DFT results

r²SCAN+U+rVV10 shifted to the HSE06 gap run on potassium vanadium bromide (KVBr₃) in P6₃/mmc finished: refractive index at 589 nm (across c) = 1.85, refractive index at 589 nm (along c) = 1.90
r²SCAN+U shifted to the HSE06 gap run on nickel palladium vanadium oxide (NiPdV₂O₈) in P3̄m1 finished: refractive index at 589 nm (across c) = 2.64, refractive index at 589 nm (along c) = 2.57
r²SCAN+rVV10 shifted to the HSE06 gap run on rubidium dysprosium cadmium bromide (RbDyCdBr₆) in P3̄1c finished: refractive index at 589 nm (across c) = 1.83, refractive index at 589 nm (along c) = 1.81
r²SCAN+rVV10 shifted to the HSE06 gap run on C₁₀H₈N₆ in P2₁ finished: refractive index at 589 nm (at 7° from a) = 1.61, refractive index at 589 nm (along b) = 2.04, refractive index at 589 nm (nearly perpendicular to the ab plane) = 2.09
r²SCAN+U shifted to the HSE06 gap run on VWO4 in P-1 finished: refractive index at 589 nm (at 44° from a) = 2.20, refractive index at 589 nm (at 44° from c) = 2.58, refractive index at 589 nm (at 46° from b) = 2.78
r²SCAN shifted to the HSE06 gap run on RbLiBiF6 in P-31c finished: refractive index at 589 nm (across c) = 1.56, refractive index at 589 nm (along c) = 1.53
r²SCAN+rVV10 shifted to the HSE06 gap run on calcium aluminum antimonide (Ca₃Al₂Sb₄) in C2/c finished: refractive index at 589 nm (at 34° from a) = 3.93, refractive index at 589 nm (at 32° from c) = 4.25, refractive index at 589 nm (along b) = 4.32
r²SCAN+rVV10 shifted to the HSE06 gap run on lead plutonium bromide (PbPuBr₆) in C2/m finished: refractive index at 589 nm (at 25° from c) = 2.05, refractive index at 589 nm (along b) = 2.20, refractive index at 589 nm (at 41° from a) = 2.28
r²SCAN shifted to the HSE06 gap run on potassium niobium oxide (KNb₅O₁₃) in Pbcm finished: refractive index at 589 nm (along a) = 2.25, refractive index at 589 nm (along b) = 2.29, refractive index at 589 nm (along c) = 2.24
r²SCAN+rVV10 shifted to the HSE06 gap run on cesium silver yttrium chloride (CsAg₂YCl₆) in R3 finished: refractive index at 589 nm (across c) = 1.84, refractive index at 589 nm (along c) = 1.86
r²SCAN+U shifted to the HSE06 gap run on calcium iron tantalum oxide (Ca₂FeTaO₆) in P2₁/m finished: refractive index at 589 nm (at 21° from a) = 2.17, refractive index at 589 nm (at 21° from c) = 2.18, refractive index at 589 nm (along b) = 2.19
r²SCAN+rVV10 shifted to the HSE06 gap run on CsPbScI6 in P312 finished: refractive index at 589 nm (across c) = 2.18, refractive index at 589 nm (along c) = 2.06
r²SCAN+rVV10 shifted to the HSE06 gap run on sodium strontium yttrium selenide (NaSr₂YSe₄) in P2/m finished: refractive index at 589 nm (at 44° from c) = 2.39, refractive index at 589 nm (along b) = 2.43, refractive index at 589 nm (at 25° from a) = 2.50
r²SCAN+rVV10 shifted to the HSE06 gap run on C₆H₈AgBF₄N₄ in P1̄ finished: refractive index at 589 nm (at 55° from a) = 1.59, refractive index at 589 nm (at 38° from b) = 1.66, refractive index at 589 nm (at 35° from a) = 1.75
r²SCAN shifted to the HSE06 gap run on PmTb3S6 in P21/m finished: refractive index at 589 nm (at 3° from a) = 2.66, refractive index at 589 nm (along b) = 2.69, refractive index at 589 nm (nearly perpendicular to the ab plane) = 2.70
r²SCAN shifted to the HSE06 gap run on AgHfTeO₆ in C2/c finished: refractive index at 589 nm (along b) = 2.38, refractive index at 589 nm (at 43° from c) = 2.55, refractive index at 589 nm (at 44° from a) = 4.23
r²SCAN shifted to the HSE06 gap run on cerium dysprosium sulfide (CeDyS₃) in Pnma finished: refractive index at 589 nm (along a) = 2.68, refractive index at 589 nm (along b) = 2.65, refractive index at 589 nm (along c) = 2.65
r²SCAN shifted to the HSE06 gap run on NaOsTeO₆ in P312 finished: refractive index at 589 nm (across c) = 2.62, refractive index at 589 nm (along c) = 1.96
r²SCAN+U+rVV10 shifted to the HSE06 gap run on strontium chromium bromide (Sr₂CrBr₆) in P2₁/c finished: refractive index at 589 nm (at 14° from a) = 1.87, refractive index at 589 nm (along b) = 1.88, refractive index at 589 nm (at 20° from c) = 1.90
r²SCAN shifted to the HSE06 gap + SOC run on Cs-Li-In-Bi compound Cs₂LiInBi₂ in Ibam finished: refractive index at 589 nm (along a) = 2.94, refractive index at 589 nm (along b) = 3.06, refractive index at 589 nm (along c) = 3.14
r²SCAN+rVV10 shifted to the HSE06 gap run on C12H9CoO4 in C2/c finished: refractive index at 589 nm (at 15° from c) = 1.81, refractive index at 589 nm (at 19° from a) = 1.85, refractive index at 589 nm (along b) = 1.97
r²SCAN+rVV10 shifted to the HSE06 gap run on C₁₄H₁₂CuN₆O₂S₂ in P1̄ finished: refractive index at 589 nm (at 24° from b) = 1.56, refractive index at 589 nm (at 32° from a) = 1.83, refractive index at 589 nm (at 23° from c) = 2.05
r²SCAN+rVV10 shifted to the HSE06 gap run on cesium thallium ruthenium oxide (CsTlRuO₄) in I4̄ finished: refractive index at 589 nm (across c) = 2.10, refractive index at 589 nm (along c) = 2.09
r²SCAN+rVV10 shifted to the HSE06 gap run on LaMnSe3 in P21/c finished: refractive index at 589 nm (at 14° from c) = 2.52, refractive index at 589 nm (along b) = 2.62, refractive index at 589 nm (at 14° from a) = 3.21